Computed values

anatase TiO2 (space group I41/amd), Mn on Ti's site, net spin 2 μB at charge +1 and 3 μB at charge 0
functional: HSE
remark: the same atoms are lower as another defect; the spin is unsure; may be a broken-symmetry spin state; such energies were too low in their lab check
vertical optical emission energy, conduction band to defect, charge +1 before capture: 1.61 eV

self-trapped holes (a peroxide at charge +2) in amorphous Ga-Zn oxide (Ga:Zn = 1:1), mean of sites at the valence band edge
functional: DD-PBE0
remark: a learned potential made the glass; not checked against measurements, and a related check on crystals missed
(+2/0) defect level below the bottom of the conduction band: 2.76 eV
(+2/0) defect level above the top of the valence band: 1.45 eV